isolated Zn⁰–Pt⁰ atom pair, zero of energy at infinitely separated atoms, lowest electronic state obtained
functional: scalar-relativistic LDA
remark: not checked against measurements; lacks spin-orbit coupling, which matters here
interaction energy at a separation of 1 Å: 171.9 eV
interaction energy at a separation of 1.1 Å: 107.0 eV
interaction energy at a separation of 1.2 Å: 66.61 eV
interaction energy at a separation of 1.3 Å: 41.06 eV
interaction energy at a separation of 1.4 Å: 24.70 eV
interaction energy at a separation of 1.5 Å: 14.20 eV